Computed values

We ran bond-order (force field) on ZnTe [P6422] (+2.25% biaxial strain in the (0001) plane) (remark: doubtful: it relaxed to a cell whose proportions differ from the given one's by over 8%) and found that its elastic strain energy is 5.708 meV per atom and its mean biaxial stress (tension positive) is 1.598 GPa.

When ordered Mg₀.₂₅Zn₀.₇₅O [Amm2] (-3% uniaxial strain along [010], other dimensions held) is calculated with DFT-PBE, the elastic strain energy is 6.424 meV per atom and the uniaxial stress (tension positive) is -5.054 GPa.

We ran DFT-PBEsol on tetragonal barium titanate [P4mm] (+2% biaxial strain in the (001) plane, other dimensions held) and found that its elastic strain energy is 11.65 meV per atom and its mean biaxial stress (tension positive) is 7.390 GPa.

When half-Heusler TiCoSb [F-43m] (+2.4% uniaxial strain along [110]) is calculated with optB88-vdW, the elastic strain energy is 5.182 meV per atom and the uniaxial stress (tension positive) is 4.149 GPa.

When ordered Ge₀.₂₅Si₀.₇₅ [P2/m] (+0.5% uniaxial strain along [100]) is calculated with DFT-PBE, the elastic strain energy is 0.303 meV per atom and the uniaxial stress (tension positive) is 0.910 GPa.

When 3C-SiC [F-43m] (-2.4% uniaxial strain along [001]) is calculated with MACE-MPA-0 (machine-learned potential), the elastic strain energy is 4.638 meV per atom and the uniaxial stress (tension positive) is -5.792 GPa.

When HInO₂ [Pmn2₁] (-3.6% biaxial strain in the (001) plane, other dimensions held) is calculated with PET-OMat-S (machine-learned potential), the elastic strain energy is 24.95 meV per atom and the mean biaxial stress (tension positive) is -11.62 GPa.

When Zr₂OsCu [P4/mmm] (+0.8% uniaxial strain along [110]) is calculated with DFT-PBE, the elastic strain energy is 0.540 meV per atom and the uniaxial stress (tension positive) is 1.294 GPa.

When hexagonal MnNiGe [P6₃/mmc] (-2% biaxial strain in the (0001) plane) is calculated with SevenNet-l3i5 (machine-learned potential), the elastic strain energy is 12.16 meV per atom and the mean biaxial stress (tension positive) is -8.133 GPa.

We ran DFT (LDA) on YSc4N5 [C2/m] (+2% biaxial strain in the (001) plane, other dimensions held) and found that its elastic strain energy is 14.77 meV per atom and its mean biaxial stress (tension positive) is 9.633 GPa.

When CsFeS₂ [Immm] (+3% biaxial strain in the (001) plane, other dimensions held) is calculated with SevenNet-0 (machine-learned potential), the elastic strain energy is 5.876 meV per atom and the mean biaxial stress (tension positive) is 0.958 GPa.

We ran rigid-ion Morse (force field) on magnesium oxide [P4₂/mnm] (+1% uniaxial strain along [001]) and found that its elastic strain energy is 0.261 meV per atom and its uniaxial stress (tension positive) is 0.661 GPa.

When tin monosulfide [Pnma] (+1% uniaxial strain along [001]) is calculated with SevenNet-l3i5 (machine-learned potential), the elastic strain energy is 0.120 meV per atom and the uniaxial stress (tension positive) is 0.151 GPa.

We ran PET-MAD-S 1.6 (machine-learned potential) on WC-type niobium nitride (+1% uniaxial strain along [0001]) and found that its elastic strain energy is 1.984 meV per atom and its uniaxial stress (tension positive) is 5.849 GPa.

We ran DFT-PBE on ordered NaBiS₁.₅Se₀.₅ [Imm2] (-0.8% uniaxial strain along [001]) and found that its elastic strain energy is 0.340 meV per atom and its uniaxial stress (tension positive) is -0.465 GPa.

When a free-standing 2D crystal of Sb₂SeTe₂ (+2.25% biaxial strain in its plane) is calculated with DFT-PBEsol, the elastic strain energy is 7.251 meV per atom, the mean normal membrane stress (tension positive) is 1.691 N/m and the hole effective mass (harmonic mean over directions) is 0.691 m0.

When alpha-quartz silica [P3₂21] (+0.75% biaxial strain in the (11-20) plane) is calculated with Tersoff (force field), the elastic strain energy is 0.557 meV per atom and the mean biaxial stress (tension positive) is 0.854 GPa.

When Co2Pd3Si10 [I4/mmm] (+1.6% biaxial strain in the (001) plane) is calculated with DFT-PBEsol (remark: doubtful), the elastic strain energy is 2.273 meV per atom.

We ran EAM (force field) on W₃Mo₄ [Fmmm] (+1.6% biaxial strain in the (001) plane) and found that its elastic strain energy is 11.94 meV per atom and its mean biaxial stress (tension positive) is 7.359 GPa.

When ordered W₀.₇₅Mo₀.₂₅S₂ [Imm2] (-3% uniaxial strain along [100]) is calculated with GFN1-xTB (tight binding), the elastic strain energy is 9.599 meV per atom and the uniaxial stress (tension positive) is -6.229 GPa.

We ran PET-OMat-S (machine-learned potential) on TaPt3 [Pmmn] (-2% biaxial strain in the (001) plane) and found that its elastic strain energy is 17.29 meV per atom and its mean biaxial stress (tension positive) is -9.030 GPa.

We ran MACE-MPA-0 (machine-learned potential) on MnFePtNi [P4mm] (+3% biaxial strain in the (100) plane) and found that its elastic strain energy is 24.28 meV per atom and its mean biaxial stress (tension positive) is 9.343 GPa.

When 1T-hafnium diselenide (-0.5% biaxial strain in the (0001) plane) is calculated with PBE+D3(BJ), the elastic strain energy is 0.585 meV per atom and the mean biaxial stress (tension positive) is -0.725 GPa.

We ran PET-OMat-S (machine-learned potential) on ditungsten nitride [P-31m] (+2% biaxial strain in the (0001) plane) and found that its elastic strain energy is 8.055 meV per atom and its mean biaxial stress (tension positive) is 4.718 GPa.